When BaPdAgZn (space group R3m, rhombohedral) is calculated with r2SCAN, the density is 6.979 g/cm³, the mean distance to the nearest neighbour is 2.811 Å, the lattice constant a is 4.513 Å, the lattice constant c is 16.87 Å and the mean distance from the Zn site to its 6 nearest neighbours is 2.660 Å.
When K2NaVO8 (space group I-42m) is calculated with r2SCAN, the density is 2.944 g/cm³, the mean distance to the nearest neighbour is 1.772 Å, the lattice constant a is 6.608 Å, the lattice constant c is 7.235 Å, the mean distance from K to its 4 nearest neighbours is 2.612 Å and the mean distance from Na to its 4 nearest neighbours is 2.529 Å.
We ran r2SCAN on In5N2P3 (space group R3m, rhombohedral) and found that its density is 5.390 g/cm³, its mean distance to the nearest neighbour is 2.339 Å, its lattice constant a is 3.917 Å, its lattice constant c is 48.35 Å and its mean distance from the In site to its first shell of neighbours is 2.399 Å.
When TaNbNi2 (space group P4/mmm, tetragonal) is calculated with PBEsol, the density is 11.76 g/cm³, the mean distance to the nearest neighbour is 2.675 Å, the lattice constant a is 2.721 Å, the lattice constant c is 7.463 Å and the mean distance from the Ni site to its 13 nearest neighbours is 2.771 Å.
When Hf2CuNi (space group Amm2) is calculated with r2SCAN, the density is 12.09 g/cm³, the mean distance to the nearest neighbour is 2.632 Å, the lattice constant a is 4.091 Å, the lattice constant b is 3.254 Å, the lattice constant c is 9.889 Å and the mean distance from the Cu site to its 9 nearest neighbours is 2.680 Å.
We ran r2SCAN on Ta2VN3 (space group P63/mmc, hexagonal) and found that its density is 12.49 g/cm³, its mean distance to the nearest neighbour is 2.159 Å, its lattice constant a is 2.868 Å, its lattice constant c is 16.98 Å and its mean distance from the V site to its 6 nearest neighbours is 2.102 Å.
When Ti6PdCu (space group Pm-3, cubic) is calculated with r2SCAN, the density is 6.019 g/cm³, the mean distance to the nearest neighbour is 2.565 Å, the lattice constant a is 5.015 Å and the mean distance from the Cu site to its 12 nearest neighbours is 2.799 Å.
We ran r2SCAN on AlB3Sb4 (space group R3m) and found that its density is 5.486 g/cm³, its mean distance to the nearest neighbour is 2.319 Å, its lattice constant a is 3.848 Å, its lattice constant c is 38.69 Å and its mean distance from the Sb site to its first shell of neighbours is 2.323 Å.
When NaRbBi2S4 (space group C2, monoclinic) is calculated with HSE06, the density is 4.527 g/cm³, the mean distance to the nearest neighbour is 2.698 Å, the lattice constant a is 8.769 Å, the lattice constant b is 9.111 Å, the lattice constant c is 7.142 Å and the β of the conventional cell is 122.7 °.
We ran PBEsol on β-BiAsO4 and found that its density is 7.607 g/cm³, its mean distance to the nearest neighbour is 1.839 Å, its lattice constant a is 5.107 Å, its lattice constant c is 11.65 Å and its mean distance from the As site to its 4 nearest neighbours is 1.724 Å. Experiment gives BiAsO4 (I41/a) a density of 7.64 g/cm³ (tetrarooseveltite, scheelite type, from X-ray cell) and a = 5.085, c = 11.69 Å (tetrarooseveltite, scheelite type).
When MgScWO4 (space group Imma, orthorhombic) is calculated with r2SCAN, the density is 6.620 g/cm³, the mean distance to the nearest neighbour is 1.987 Å, the lattice constant a is 5.579 Å, the lattice constant b is 6.415 Å, the lattice constant c is 8.888 Å and the mean distance from W to its 6 nearest neighbours is 2.112 Å.
We ran r2SCAN on AgCuCdSnSe2S2 (space group P1) and found that its density is 5.309 g/cm³, its mean distance to the nearest neighbour is 2.414 Å, its lattice constant a is 5.716 Å, its lattice constant b is 5.718 Å, its lattice constant c is 7.196 Å and its mean distance from Se to its 4 nearest neighbours is 2.583 Å.